First-principles data

formula	space group	case	functional	remark	result	observed
MoCr$_3$O$_8$	Cmmm, no. 65	3 GPa	PBEsol	-	D(E) averaged from about 0.4 eV below to about 0.4 eV above E$_F$ 0.364 states/eV per atom; spin polarization P close to the Fermi level 74.75 %; highest spin magnetic moment among all atomic sites 2.497 μ_B	-
Mn$_3$Ag$_2$Cu$_5$	P4/mmm, no. 123	biaxial ε$_∥$ = -0.8%, (001) plane	PBEsol	-	cell volume per atom 13 Å³ per atom	-
GeBiSbSe4	I-4m2	-	LDA	-	lowest zone-center optical phonon frequency (negative if imaginary) -109.6 1/cm	-
Sn2S2SeTe	P3m1	-	SCAN	doubtful: it includes the strain energy of another functional's geometry	heat of formation -0.3 eV atom⁻¹	-
HgZrTa$_2$O$_8$	Cm, no. 8	-	TPSS	doubtful: it includes the strain energy of another functional's geometry	heat of formation -2.5 eV atom⁻¹	-
high-temperature clinoenstatite (MgSiO$_3$)	-	[100] axis strained uniaxially by -0.5%	PBE	-	calculated minimum direct band gap 4.721 eV	unstrained MgSiO3 (enstatite, Pbca): band gap 8.8 eV (300 K, normal-incidence specular reflectance)
Ti$_2$GaSeS$_2$	C2, no. 5	[010] axis strained uniaxially by +1.2%	PBE	-	cell volume per atom 18 Å³ per atom	-
CuTlO2	P4/mmm	at 12 GPa, started as P4/mmm	PBE	-	cell volume per atom 12 Å³ per atom	-
NaLaO$_2$	R$\bar{3}$m, no. 166	-	SevenNet-0+D3(BJ) (machine-learned potential)	without LO-TO splitting	maximum zone-center phonon frequency (no LO-TO splitting) 416 1/cm	-
Hf$_2$CN	P4/mmm, no. 123	constrained to the Ti$_2$CN lattice	PBE	-	calculated E$_g$ 0.0 eV	-
CsNbSe$_3$	Pm$\bar{3}$m, no. 221	-	SevenNet-0 (machine-learned potential)	-	polycrystalline longitudinal sound velocity 3.994 km/s; transverse sound velocity v$_t$ of the polycrystalline aggregate 2.020 km/s; elastic Debye temperature θ$_D$ 221.1 K	-
tetragonal WO$_3$	P4/ncc, no. 130	4 GPa	vdW-DF-C09	without LO-TO splitting	maximum zone-center phonon frequency (no LO-TO splitting) 1072 1/cm	-